{"formula": "polar Pca2_1 Hf0.5Zr0.5O2(111) slab between the (0001) faces of two ruthenium electrodes shorted together", "case": "6 cation planes thick, ordered alloy, hcp Ru strained to fit the film, abrupt single-domain model, polarization counted from cubic fluorite, polarized from bottom to top, with one O vacancy just under cation plane 6 from the bottom (by its place in the cubic fluorite), on a site that is threefold in the bulk, one per 45 Å², neutral cell", "xc": "r2SCAN+rVV10", "remark": "not checked against measurements", "uncorrected vacancy formation energy referenced to O2 at 0 K [eV]": 5.17, "number of electrons accepted from the defect by the atoms of the bottom electrode itself, from Bader charge analysis": 0.09, "electron donation from the defect to the top electrode (TE) atoms by Bader partitioning": 0.51}